Formula, Space group, Method, Calculated minimum vertical gap between the valence and conduction bands [eV]
gallium monoxide, "P42/m, tetragonal", HSE06, 3.79
KIn3S5, R32, HSE06, 2.83
La4Ag3AuTe8, P1, HSE06, 1.16
CdSnTe2, "I-42d, tetragonal", r2SCAN+rVV10, 0.78